Computed values

r2SCAN+rVV10 predicts that the (01-12) surface of BiGaSe2 (space group R-3m) has a WF of 4.78 eV.

DFT (r2SCAN) gives a (01-15)-oriented surface of rhombohedral B4OSc3 (space group R-3m) a WF of 3.16 eV.

DFT (r2SCAN) predicts that a (013)-oriented surface of triclinic Fe4Ni3 (space group P-1) has a WF of 4.90 eV.

r2SCAN+rVV10 predicts that a (100)-oriented surface of cubic TeTl (space group Fm-3m) has a WF of 5.05 eV.

DFT (r2SCAN) gives a (10-11)-oriented surface of hexagonal Laves phase Ir3Mg2Si a WF of 3.96 eV.

DFT (PBEsol) predicts that a (01-12)-oriented surface of trigonal HfNb4Sc (space group P-3m1) has a WF of 4.28 eV.

DFT (r2SCAN) predicts that the (10-11) surface of Ni12O13 (space group R-3) has a WF of 5.03 eV.

DFT (r2SCAN) predicts that a (114)-oriented surface of tetragonal Al3Ti (space group I4/mmm) has a WF of 4.27 eV.

r2SCAN+rVV10 gives a (10-11)-oriented surface of rhombohedral In3Te (space group R-3m) a WF of 4.24 eV.

DFT (r2SCAN) gives a (131)-oriented surface of orthorhombic B4HfMn (space group Cmmm) a WF of 4.49 eV.

DFT (r2SCAN) gives a (112)-oriented surface of tetragonal Al5Mn3 (space group I4/mmm) a WF of 4.18 eV.

DFT (r2SCAN) predicts that the (105) surface of Sc5As4Te (space group Immm) has a WF of 3.78 eV.

DFT (r2SCAN) gives a (210)-oriented surface of tetragonal In2Mg2PtRu (space group P42/nnm) a WF of 3.96 eV.

r2SCAN+rVV10 predicts that the (103) surface of Mg8GeSb (space group Pmmm) has a WF of 3.44 eV.

DFT (r2SCAN) predicts that the (410) surface of HfSF (space group P213) has a WF of 4.09 eV.

DFT (r2SCAN) gives a (10-10)-oriented surface of CSiTi2 MAX phase a WF of 4.10 eV.